Computed values

LAK on r2SCAN geometries gives substitutionally W-doped MgZnO2 (Pmc21), W_Mg on 3.12% of the Mg sites, 6.6×10²⁰ cm⁻³ (long-range-ordered alloy, q = 0 dopant with periodic images, r2SCAN lattice of the undoped host, site point group m, no SOC) (remark: the same calculation in HSE06 missed its lab check; another form is close in energy, and other methods may prefer it) a m*_opt along a (rigid-band model of the undoped host at the same electron density) of 0.432 m_0, a b-axis optical mass m*_opt (undoped host, rigid bands, same electron concentration) of 0.449 m_0 and a free-carrier optical mass for light polarised along c (rigid-band host, equal electron concentration) of 0.442 m_0.